Within DFT-HSE06, CsCl-type TiCo (applied [001]–[110] shear of +6.75%) is found to have a mean density of states in a window of roughly ±0.2 eV centred on E_F of 0.311 states/eV per atom, a spin polarisation in the vicinity of the Fermi level of 57.82 % and a largest local magnetic moment (spin contribution) of 1.674 μ_B.
Within HSE12, Ge2 La2 Se1 (R-3m) (applied [0001]–[11-20] shear of +1.5%) is found to have a mean density of states in a window of roughly ±0.2 eV centred on E_F of 0.243 states/eV per atom, an E_strained − E_unstrained of 0.859 meV/atom and a τ of 0.711 GPa.
Al2 Ru3 Si1 (Cmmm) was studied in DFT-PBEsol, where its mean density of states in a window of roughly ±0.2 eV centred on E_F equals 0.583 states/eV per atom, its G_VRH equals 127.2 GPa, its Young's modulus (Voigt–Reuss–Hill average) equals 324.3 GPa, its Hill-averaged Poisson ratio equals 0.275, its speed of sound (longitudinal, polycrystalline) equals 7.015 km/s and its speed of sound (shear waves, polycrystal) equals 3.909 km/s.
BaRh (P63/mmc) was studied in r2SCAN+rVV10, where its mean density of states in a window of roughly ±0.2 eV centred on E_F equals 0.581 states/eV per atom and its mean magnitude of the group velocity on the Fermi surface equals 5.659 10⁵ m/s.
Within vdW-DF2, CoV (Pm-3m) is found to have a mean density of states in a window of roughly ±0.2 eV centred on E_F of 1.030 states/eV per atom, a mean magnitude of the group velocity on the Fermi surface of 2.568 10⁵ m/s, a spin polarisation in the vicinity of the Fermi level of 67.52 % and a largest local magnetic moment (spin contribution) of 1.239 μ_B.
Mo2 Ta5 (R-3m) was studied in DFT (LDA), where its mean density of states in a window of roughly ±0.2 eV centred on E_F equals 0.917 states/eV per atom.
Within DFT-PBEsol, Ag1 Au1 Cu1 La1 (R3m) is found to have a mean density of states in a window of roughly ±0.2 eV centred on E_F of 0.592 states/eV per atom, a mean magnitude of the group velocity on the Fermi surface of 4.836 10⁵ m/s, a G_VRH of 23.87 GPa, a Young's modulus (Voigt–Reuss–Hill average) of 65.51 GPa, an elastic constant C11 of 135.1 GPa and an elastic constant C12 of 82.80 GPa.
Mo1 Nb3 W4 (P4/mmm) was studied in DFT (LDA), where its mean density of states in a window of roughly ±0.2 eV centred on E_F equals 0.493 states/eV per atom.
Mo4 Nb1 Ru1 (Cmmm) was studied in WC+SOC, where its mean density of states in a window of roughly ±0.2 eV centred on E_F equals 0.895 states/eV per atom.
Co2 P2 Zr1 (P-3m1) (+3% [11-20] uniaxial strain, lateral dimensions fixed) was studied in DFT-r2SCAN, where its mean density of states in a window of roughly ±0.2 eV centred on E_F equals 0.824 states/eV per atom, its E_strained − E_unstrained equals 10.88 meV/atom and its uniaxial stress (tension positive) equals 8.157 GPa.
Nb1 P2 Ta1 (Pmm2) was studied in DFT-PBEsol, where its mean density of states in a window of roughly ±0.2 eV centred on E_F equals 0.109 states/eV per atom.
cadmium silicon arsenide (P-4m2) was studied in vdW-DF2, where its mean density of states in a window of roughly ±0.2 eV centred on E_F equals 0.269 states/eV per atom, its mean magnitude of the group velocity on the Fermi surface equals 3.101 10⁵ m/s, its G_VRH equals 17.85 GPa, its Young's modulus (Voigt–Reuss–Hill average) equals 47.14 GPa, its elastic constant C11 equals 61.04 GPa and its elastic constant C12 equals 34.30 GPa.
Within WC, Rh1 Sn2 (Fm-3m) (+2% equibiaxial strain in (001)) is found to have a mean density of states in a window of roughly ±0.2 eV centred on E_F of 0.404 states/eV per atom, a mean magnitude of the group velocity on the Fermi surface of 7.944 10⁵ m/s, an E_strained − E_unstrained of 7.986 meV/atom and an average in-plane stress (tensile positive) of 3.027 GPa.
LiO8 (Cm) (+1.5% shear strain between [010] and [100]) was studied in MN15-L, where its mean density of states in a window of roughly ±0.2 eV centred on E_F equals 0.258 states/eV per atom.
Within r2SCAN+SOC, C1 N3 Nb1 Ti3 (P4/mmm) is found to have a mean density of states in a window of roughly ±0.2 eV centred on E_F of 0.388 states/eV per atom.
V2 W1 (Fd-3m) was studied in optB86b-vdW, where its mean density of states in a window of roughly ±0.2 eV centred on E_F equals 0.563 states/eV per atom.
Within DFT-r2SCAN, Ag3 Zr2 (P4/nmm) (+2% equibiaxial strain in (100)) is found to have a mean density of states in a window of roughly ±0.2 eV centred on E_F of 0.563 states/eV per atom and an average in-plane stress (tensile positive) of 1.552 GPa.
Within DFT-PBEsol, Ir1 Ru1 Y1 (Imma) (+3% equibiaxial strain in (001)) is found to have a mean density of states in a window of roughly ±0.2 eV centred on E_F of 1.036 states/eV per atom, an E_strained − E_unstrained of 21.12 meV/atom and an average in-plane stress (tensile positive) of 6.286 GPa.
Hf4InGeN2 (P-6m2) was studied in PBEsol+SOC, where its mean density of states in a window of roughly ±0.2 eV centred on E_F equals 0.383 states/eV per atom.
Within SOGGA, Mo4 Sc1 Ti1 (F-43m) is found to have a mean density of states in a window of roughly ±0.2 eV centred on E_F of 0.758 states/eV per atom.
Au1 Cd2 Ni1 (R3m) was studied in DFT-PBEsol, where its mean density of states in a window of roughly ±0.2 eV centred on E_F equals 0.577 states/eV per atom, its mean magnitude of the group velocity on the Fermi surface equals 5.230 10⁵ m/s, its G_VRH equals 20.40 GPa, its Young's modulus (Voigt–Reuss–Hill average) equals 57.50 GPa, its elastic constant C11 equals 137.9 GPa and its elastic constant C12 equals 98.56 GPa.
Pt1 Rh1 V1 W1 (Pmmm) was studied in HSEsol, where its mean density of states in a window of roughly ±0.2 eV centred on E_F equals 0.385 states/eV per atom, its mean magnitude of the group velocity on the Fermi surface equals 7.453 10⁵ m/s, its G_VRH equals 182.2 GPa, its Young's modulus (Voigt–Reuss–Hill average) equals 459.9 GPa, its Hill-averaged Poisson ratio equals 0.262 and its speed of sound (longitudinal, polycrystalline) equals 5.949 km/s.
Within MS-B86bl, Mg1 Zr3 (I4/mmm) is found to have a mean density of states in a window of roughly ±0.2 eV centred on E_F of 0.802 states/eV per atom and a mean magnitude of the group velocity on the Fermi surface of 2.470 10⁵ m/s.
Within DFT-r2SCAN, Cu1 Ge1 Ti1 (P4/nmm) is found to have a mean density of states in a window of roughly ±0.2 eV centred on E_F of 0.452 states/eV per atom, a free-carrier plasma energy averaged over all directions of 4.303 eV, an ω_p (basal plane) of 4.247 eV, a Drude plasma energy ħω_p along the c axis of 4.415 eV, a (ρλ)_avg over directions of 13.17 10⁻¹⁶ Ω m² and an ab-plane ρ × λ of 13.93 10⁻¹⁶ Ω m².
Within AM05, W4V2CN (P-3m1) is found to have a mean density of states in a window of roughly ±0.2 eV centred on E_F of 0.777 states/eV per atom.
Ba1 Ir2 Ru1 (R3m) was studied in WC, where its mean density of states in a window of roughly ±0.2 eV centred on E_F equals 1.232 states/eV per atom and its mean magnitude of the group velocity on the Fermi surface equals 2.634 10⁵ m/s.
Within DFT-HSE06, Al1 Mg1 Y1 (Imma) is found to have a mean density of states in a window of roughly ±0.2 eV centred on E_F of 0.552 states/eV per atom.
ScAgNiSn (F-43m) was studied in MS2, where its mean density of states in a window of roughly ±0.2 eV centred on E_F equals 0.402 states/eV per atom and its mean magnitude of the group velocity on the Fermi surface equals 4.628 10⁵ m/s.
TiNi3Al2 (P4/mmm) was studied in DFT-r2SCAN, where its mean density of states in a window of roughly ±0.2 eV centred on E_F equals 0.742 states/eV per atom.
Within DFT-HSE06, Cs2LiCdF6 (I4/mmm) (remark: doubtful: it relaxed to a cell whose proportions differ from the given one's by over 8%) is found to have a mean density of states in a window of roughly ±0.2 eV centred on E_F of 0.548 states/eV per atom.
Al1 Ca1 Pd1 Si2 (I-4m2) was studied in DFT-r2SCAN, where its mean density of states in a window of roughly ±0.2 eV centred on E_F equals 0.207 states/eV per atom, its free-carrier plasma energy averaged over all directions equals 4.561 eV, its ω_p (basal plane) equals 4.813 eV, its Drude plasma energy ħω_p along the c axis equals 4.009 eV, its (ρλ)_avg over directions equals 19.93 10⁻¹⁶ Ω m² and its ab-plane ρ × λ equals 18.54 10⁻¹⁶ Ω m².
Within optB88-vdW, lanthanum disilicide (P6_3mc) is found to have a mean density of states in a window of roughly ±0.2 eV centred on E_F of 0.592 states/eV per atom.